First-principles data

transition-state theory on ωB97M-V//r2SCAN+rVV10 predicts that Mo(CO)6 adsorbed on Si(100)-(2×1), with one Cl on each dimer atom (1.18 nm² cell, gas at 10 Pa) (remark: not checked against measurements) has a log10 of the equilibrium fractional coverage by the intact molecule, ignoring reactions (250 °C) of -9.8.
ωB97M-V//r2SCAN+rVV10 gives the reaction Hf(dmae)* + Hdmae(g) → Hf(dmae)2* + H* (on O) (dmae = 2-dimethylaminoethoxide) at a top Hf atom (originally bonded to 6 O) on pristine monoclinic HfO2(-111) (1.31 nm² surface cell) (remark: not checked against measurements; a state may be metastable; crowded by its periodic images) a reaction energy of the ligand's uptake of -2.18 eV.
HSE06-D3(BJ)//r2SCAN+rVV10 predicts that the reaction GeH4(g) + Cl* → GeH3* + HCl(g) (exchange with a surface group; the two bonds swap partners) at a surface Ge atom on chlorine-terminated Ge(110) surface (1.36 nm² surface cell) (remark: not checked against measurements; a state may be no true minimum; includes the strain of a crowded layer) has a reverse barrier (from the adsorbed products) of 0.29 eV.
r2SCAN+rVV10 predicts that the reaction Mo(CO)6 → Mo(CO)5* + CO on wurtzite-type CoO(0001) surface with a bridging OH coverage of 5.7 nm⁻² (model of the native oxide of Co) (1.40 nm² supercell) (remark: this method missed its lab check on barriers) has an activation barrier (from the adsorbed state) of 0.86 eV and a transition-state energy (relative to the separated reactants) of 0.22 eV.
ωB97M-V//r2SCAN+rVV10 predicts that the reaction Ni* + Cl* + HI(g) → NiI* + HCl(g) at a top Ni atom (originally bonded to 5 Cl) on (10-14) surface of NiCl2 (1.44 nm² surface cell) (remark: not checked against measurements) has a reaction energy of the ligand's uptake of -0.13 eV.
r2SCAN+rVV10 predicts that an unsupported 6-cation-layer (001) slab cleaved from ferroelectric o-ZrO2 (Pca21) (c as the polar axis, each termination takes up 2 H2O per cell of area 27 Å², terminations named for their as-cleaved polarity) (remark: not checked against measurements; the film left that phase as it relaxed, and what it became depends on the search) has a spacing between cation layers 1 and 2 (counted from the polarization's positive face) of 2.767 Å, a spacing between cation layers 2 and 3 (counted from the polarization's positive face) of 2.365 Å, a spacing between cation layers 3 and 4 (counted from the polarization's positive face) of 2.809 Å, a spacing between cation layers 4 and 5 (counted from the polarization's positive face) of 2.360 Å and a spacing between cation layers 5 and 6 (counted from the polarization's positive face) of 2.778 Å.
PBEsol ΔSCF on r2SCAN+rVV10 geometries gives a surface Ga atom (bonded to 3 O, and to O of the adsorbate; 1.1 Å below the adsorbate-free surface's top heavy atom) beside the adsorbed product of the step O-GaMe2* + H2O → O-GaMe(OH)* + CH4 (earlier: GaMe3 binds at O-H and loses Me as CH4) on amorphous InGaZnO4 with 6.9 OH per nm² (coverage 0.86 per nm²) (remark: its lab check passed, but had no case like this; one small patch, and a learned potential made the glass; the surface is metastable, as it has a lower form; the product may have lower forms) a core-level Ga 2p3/2 binding-energy shift (relative to the substrate's own line) of 0.79 eV.
r2SCAN gives wz-AlN:Ga,Gd with 8.33% Ga and 8.33% Gd as percentages of all cation sites (fully relaxed, single Al40Ga4Gd4N48 SQS) (remark: the same calculation in r2SCAN+rVV10 missed its lab check) an optical permittivity perpendicular to c of 4.63 and an optical permittivity along c of 4.75.
harmonic transition-state theory on rev-vdW-DF2 predicts that BH2F* → BH2* + F* on Mo(110) (remark: this method missed its lab check on barriers) has a log10 of the forward rate constant in s⁻¹ (200 °C) of 6.7, a log10 of the forward rate constant in s⁻¹ (300 °C) of 7.8, a log10 of the forward rate constant in s⁻¹ (400 °C) of 8.6, a log10 of the backward rate constant in s⁻¹ (300 °C, per site at unit coverages) of 4.6 and a log10 of the reaction probability per collision from the gas (300 °C) of 0.0.
HSE06 ΔSCF on r2SCAN+rVV10 geometries predicts that a surface Si atom (bonded to 4 N; 3.5 Å below the adsorbate-free surface's top heavy atom) beside reacted InMe3 (split into C2H6In (on N) and CH3 (on Si)) on amorphous Si3N4 with NH2 and NH surface densities of 4.3 and 4.3 nm⁻², respectively (adsorbed at an areal density of 0.86/nm²) (remark: its lab check passed, but had no case like this; one small patch, and a learned potential made the glass; the surface is metastable, as it has a lower form; other products may be lower) has a core-level Si 2p3/2 binding energy (from the vacuum level of the adsorbate-free surface, calibrated to one measured line) of 105.26 eV and a core-level Si 2p3/2 binding-energy shift (relative to the substrate's own line) of -0.01 eV.
HSE06 (relaxed in HSE06) gives amorphous indium gallium zinc oxide (In:Ga:Zn = 4:2:3 in atomic ratio) with interstitial oxygen (at a site where it rests at charge 0 as a peroxide ion, with O bonded to Ga at 1.96 Å, Zn at 2.07 Å, and O bonded to Zn at 2.19 Å, In at 2.29 Å, In at 2.37 Å) (remark: a learned potential made the glass; not checked against measurements, and a related check on crystals missed; the RPA puts such levels lower in energy; one site in one model) a transition level below conduction band (0/-2) of 0.46 eV.
r2SCAN+rVV10 predicts that the reaction HfCl3* + F* → HfFCl3(g) at the added Hf atom (originally bonded to 6 F) on HfF4(100) + 1 HfF4 unit (1.52 nm² surface cell) (remark: not checked against measurements) has a desorption energy of the etch product of 1.85 eV.
PBEsol gives a defect pair of a substitutional molybdenum atom and the vacancy (Mo_Ti–V_Ti) in alpha-Ti (P63/mmc, #194) (at the lowest point of the migration energy curve) (remark: a rival form or path lies close; this method missed its lab check) a relaxation volume of -9.1 Å³.
RPBE gives a single Mo adatom on θ-TaN(0001), with a full layer of NH in the places of the next N (unreacted with the surface) (remark: the same calculation in r2SCAN+rVV10 missed its lab check; rests on an intact structure that is metastable against reacting with the surface; an idealized termination) a binding energy against the free atom (positive if bound) of 2.13 eV.
r2SCAN with semicore states gives an O atom (bonded to 2 In and 1 Zn at 1.93 to 2.26 Å) in amorphous In-Ga-Zn oxide (In:Ga:Zn = 3:1:2) (defect-free, quenched sample 5) (remark: such values missed their lab check; a learned potential made the glass; the sign means little, as η is near 1) a quadrupole coupling C_Q of ¹⁷O of -3.06 MHz.
RPBE + transition-state theory with r2SCAN vibrations gives the Al adatom on the Al-terminated (112) surface of I4/mmm Al4Ca (most stable termination, unreconstructed) (remark: the same calculation in r2SCAN missed its lab check on pure metals' adatoms) a log10 of the defect's own diffusion coefficient in cm²/s at 300 °C (along [-110]) of -6.9, a log10 of the surface mass-transport diffusivity δD in cm³/s at 100 °C (along [-110], stoichiometric crystal) of -24.1, a log10 of the surface mass-transport diffusivity δD in cm³/s at 300 °C (along [-110], stoichiometric crystal) of -19.0 and a log10 of the surface mass-transport diffusivity δD in cm³/s at 400 °C (along [-110], stoichiometric crystal) of -17.6.
PBE0-D3(BJ)//ωB97X-D3(BJ) gives the bimolecular gas-phase exchange SiHCl3 + Al(CH3)3 → SiHCl2CH3 + Al(CH3)2Cl (remark: not checked against measurements) an activation enthalpy at 298 K (from separated reactants, singlet path) of 49.2 kJ/mol.
transition-state theory on optB88-vdW//r2SCAN+rVV10 gives acetone adsorbed on amorphous SiO2 surface bearing 4.1 OH groups per nm² (1.45 nm² supercell) (remark: not checked against measurements; one patch of a glass that a learned potential made; the slab has a lower form) a Arrhenius activation energy of molecular desorption (250 °C) of 1.19 eV, a log10 of the rate constant of molecular desorption in s⁻¹ (150 °C) of 3.3, a log10 of the rate constant of molecular desorption in s⁻¹ (250 °C) of 6.0, a log10 of the rate constant of molecular desorption in s⁻¹ (350 °C) of 7.9 and a log10 of the rate constant of molecular desorption in s⁻¹ (450 °C) of 9.2.
DD-RSH-CAM gives substitutional gallium on the titanium site (Ga_Ti) in rhombohedral BaTiO3 (remark: a charge may not be stable; the carriers may be the host's own; this method missed its lab check) a transition level above valence band (+1/0) of 1.29 eV and a transition level below conduction band (+1/0) of 4.02 eV.
r2SCAN gives the carbon self-interstitial (C_i) in 4H-SiC (P63mc, #186) (total magnetic moment 1 μB for q = +1 and 2 μB for q = 0) (remark: the spin is unsure) a mass-weighted displacement ΔQ between the charge states (+1/0) of 0.80 amu^½ Å and a largest displacement of an atom between the charge states (+1/0) of 0.07 Å.
HSE06 on r2SCAN geometries predicts that an O atom (bonded to 4 In; to 3 In without the defect; 2.89 Å from the defect) at interstitial H (charge -1; as H on metal; nearest metals In at 1.7 Å, In at 2.0 Å, In at 3.0 Å, In at 3.1 Å and In at 3.1 Å) in glassy In2O3 (remark: such values missed their lab check; a learned potential made the glass; usually not the lowest form at this charge; includes a lasting rearrangement of the glass; the sign means little, as η is near 1) has a quadrupole coupling C_Q of ¹⁷O of -2.12 MHz.
r2SCAN with half a core hole predicts that an O atom (neighbours Ga at 1.82 Å (which has 4 O), In at 2.11 Å (5 O), In at 2.23 Å (6 O)) in non-crystalline In–Ga–Zn oxide with [In]:[Ga]:[Zn] = 2:1:1 (pristine, quenched model 1, 1 eV broadening, energies calibrated against the measured ZnO peak) (remark: such values missed their lab check; a learned potential made the glass) has an onset of the O K-edge absorption (where the cross-section reaches 0.25 Mb) of 531.73 eV, a centroid of the O K-edge absorption (over 528 to 548 eV) of 538.61 eV, a peak energy of the O K-edge absorption (1st of 2 peaks) of 534.1 eV and a peak energy of the O K-edge absorption (2nd of 2 peaks) of 538.2 eV.
harmonic transition-state theory on optB88-vdW//rev-vdW-DF2 gives Cu(acac)2* → Cu(CH3C(O)CHC(CH2)O)(acac)* + H* on Cu(111) (acac: acetylacetonate) (remark: the same calculation in rev-vdW-DF2 missed its lab check on barriers) a log10 of the forward rate constant in s⁻¹ (200 °C) of 1.0, a log10 of the forward rate constant in s⁻¹ (300 °C) of 2.9, a log10 of the forward rate constant in s⁻¹ (400 °C) of 4.3, a log10 of the backward rate constant in s⁻¹ (300 °C, per site at unit coverages) of 5.2 and a log10 of the reaction probability per collision from the gas (300 °C) of -0.1.
optB88-vdW//rev-vdW-DF2 gives W(C2H5)F4* dissociation into WF4* and C2H5* on W(110) (remark: this method puts whole depositions too far uphill) a reaction energy (each species adsorbed separately) of -0.63 eV.
HSE06 predicts that tetragonal (P42/nmc) ZrO2 with Tb on 6.25% of the cation sites and compensating vacancies on 1.56% of the O sites (stress-free, one quasi-random Zr30Tb2O63 cell) (remark: not checked against measurements; 4f levels left out) has a theoretical band gap (counting any defect levels) of 5.68 eV.
r2SCAN gives H bound to the Al vacancy in cubic RuAl (Pm-3m, #221) (H coordinated by 1 Ru and 1 Al, one Ru atom displaced from its own site onto the Al sublattice) (remark: rough, from a coarse k-mesh) a relaxation volume of 0.2 Å³.
ωB97M(2)//PBE0-D3(BJ) gives the gas-phase reaction HfCl3(NHiPr) → HfCl3(NH2) + propene (remark: not checked against measurements) a reaction enthalpy at 298 K of 80.9 kJ/mol.
CCSD(T)//ωB97X-D3(BJ) predicts that the VOBr + O⁺ + 2e⁻ channel in the electron ionization of gas-phase VO2Br (remark: not checked against measurements; some of this molecule's thresholds have a large triples correction) has a thermochemical threshold energy at 0 K of 19.29 eV.
r2SCAN predicts that ZrO2:Sr (Pca2₁, 3.12% cation-site substitution, 1.56% of O sites vacant for charge balance) (no applied stress, random alloy modelled by one Zr31SrO63 SQS, single-domain, axis convention: 1 the longest axis, 3 parallel to P on the fluorite-referenced branch) (remark: not checked against measurements) has a piezoelectric constant e33 of -1.40 C/m², a piezoelectric constant e31 of -1.75 C/m², a piezoelectric constant e32 of -1.95 C/m², a piezoelectric constant e15 of -0.30 C/m² and a piezoelectric constant e24 of 0.65 C/m².
optB88-vdW//rev-vdW-DF2 gives atomic N adsorbed on Al/Rh-terminated RhAl(110) (remark: the same calculation in rev-vdW-DF2 missed its lab check) a formation energy (against NH3(g) and H2(g)) of 0.75 eV.
PBE0-D3(BJ) gives the gas-phase reaction SiH3(nBu) → SiH2 + butane (remark: the same calculation in ωB97M-V missed its lab check) an activation enthalpy at 298 K (one step) of 279.0 kJ/mol and an activation entropy at 298 K and 1 bar (one step) of 9 J/(mol K).
r2SCAN on r2SCAN+rVV10 geometries gives the reaction Si-O + H2O → Si-OH + H-O of one molecule with one Si-O bond in Al2SiO5 with an amorphous structure (single typical site: bond length 1.6 Å, Si under attack with 4 O neighbors, departing O with 2 Si neighbors and a bond angle of 137°) (remark: barely checked against measurements; a learned potential made the glass; other bonds change too; probably about 0.2 eV too low, to judge by coupled cluster on molecules; the search is unsure in glasses with a metal; the attacked bond doesn't fully break; a higher saddle may lie on the way) a transition-state energy (relative to the free gas and the empty glass) of 1.81 eV.